BEEF-vdW gives SrAgO₂ (P4/mmm) (uniaxial strain ε = -0.8% along [001]) a volume of 15.6 Å³/atom.
PBEsol predicts that CaAl2Si2-type BaCd2As2 (P-3m1) (at 2 GPa) has a volume of 25.8 Å³/atom.
SCAN gives Li2TlI3 (P-4m2) (at 4 GPa) a volume of 29.5 Å³/atom.
PBEsol gives K3GaP2O8 (C2/m) a volume of 13.1 Å³/atom.
BEEF-vdW predicts that Zr₂SnPtSe₈ (P3m1) (+1% (0001) biaxial strain) has a volume of 27.8 Å³/atom.
r2SCAN gives Rh₅Zn (P4/mmm) (+1.6% (001) biaxial strain) a volume of 13.8 Å³/atom.
LDA predicts that CsNa₂RhCl₆ (R-3) (at 2 GPa) has a volume of 24.9 Å³/atom.
PBEsol predicts that ordered In₀.₂₅Al₀.₇₅P₀.₇₅As₀.₂₅ (Amm2) (at 0.5 GPa) has a volume of 22.1 Å³/atom.